Task: estimate the r2SCAN+rVV10 result for a (11$\bar{2}$0)-oriented surface of PbMn$_2$Cl$_6$ [P$\bar{3}$1m] (t$_{film}$ = 9.7 Å).
Answer: electron affinity (EA) 3.68 eV

Q: What does AM05 give for ordered Hf$_{0.5}$Zr$_{0.5}$Pd$_6$In [I4/mmm] (remark: doubtful: it includes the strain energy of another functional's geometry)?
A: The excess enthalpy over a mechanical mixture of P4/mmm HfPd$_6$In and P4/mmm ZrPd$_6$In is -0.063 meV atom⁻¹.

Q: What does DFT-PBEsol give for a (010)-oriented surface of Sc$_6$PAs$_5$ [C2/m] (t$_{film}$ = 17.1 Å)?
A: The density of electronic states g(E) within roughly 0.2 eV on either side of the Fermi level is 0.195 states/eV per atom.

Q: What does hybrid DFT (HSE06) give for ordered Ba$_{0.5}$Ca$_{0.5}$MgPH [Imma]?
A: The density is 3.041 g/cm³, the mean nearest-neighbour distance is 2.491 angstrom, the lattice parameter a is 5.940 angstrom, the b lattice parameter is 6.007 angstrom, the c lattice constant is 17.75 angstrom and the Ba–neighbour distance averaged over the 4 closest atoms is 2.640 angstrom.

Task: estimate the DFT (r2SCAN) result for a (010)-oriented surface of WNiAl [Cmmm] (t$_{film}$ = 14.7 Å).
Answer: calculated E$_{gap}$ 0.00 eV

Q: What does DFT-PBEsol give for Nb$_2$Co$_2$GaSb [I$\bar{4}$2d]?
A: The lowest optical phonon frequency at Γ (imaginary shown as negative) is 114.3 1/cm.

Task: estimate the r2SCAN+SOC result for SnPtGe [F$\bar{4}$3m].
Answer: V/N 20.4 Å^3/atom

Task: estimate the rMS-RPBEl result for Zr$_4$HfTaMo$_2$C$_8$ [C2/m] (remark: doubtful: it includes the strain energy of another functional's geometry).
Answer: excess enthalpy over a mechanical mixture of P2/m Zr$_2$TaMoC$_4$ and P2/m Zr$_2$HfMoC$_4$ -1.037 meV atom⁻¹

Task: estimate the hybrid DFT (HSE06) result for Co$_2$PdNi$_6$ [C2/m].
Answer: total magnetic moment per atom 1.00 μB per atom

Q: What does r2SCAN+D3(BJ) give for a free-standing 2D crystal of HfZr$_2$STe$_5$ [Cm] (1 ML)?
A: The mean nearest-neighbour distance is 2.774 angstrom, the thickness t measured between outermost atomic centres is 3.670 angstrom, the lattice parameter a is 3.917 angstrom and the b lattice parameter is 20.44 angstrom.

Q: What does hybrid DFT (HSE06) give for Ti$_5$B$_3$Si$_2$ [C2/m]?
A: The calculated E$_{gap}$ is 0.00 eV.

Q: What does MS1 give for a (110)-oriented surface of BaMg$_3$Ga$_2$ [C2/m] (t$_{film}$ = 8.8 Å)?
A: The electron work function is 2.96 eV.